Calculated properties

Crystal; System; Functional; Remark; Binding energy of the defect to the domain wall, positive for attraction [eV]
vacant O site at the 180° domain wall lying in the (100) plane of the polar o-phase (Pca2₁) of HfO2; with the tetragonal pattern reversed and the polar layers in register, charge +2, defect at (0.25, 0.25, 0.25) of the non-polar parent's cell, 4-fold O site, one defect per 51 Å² of wall; HSE06 on r2SCAN+rVV10 geometries; "not checked against measurements; the wall slides freely from some places; uncorrected for its images' field, which can attract the wall"; 0.504